With DFT (r2SCAN), we obtain for Cs2Se3 in Cmc2_1, no. 36 a formation energy of -1.0 eV per atom.